When Rb_Ba in tetragonal BaAg2BiAs [P4/nmm] (1 in 8) is calculated with DFT (PBEsol), the average DOS within approximately ±0.4 eV of the Fermi level is 0.293 states/eV per atom.

We ran hybrid DFT (HSE06) on neutral V_Si (site 3 of 4) in tetragonal CaY3Si8 [P-4m2] (24-atom cell) and found that its average DOS within approximately ±0.4 eV of the Fermi level is 0.269 states/eV per atom.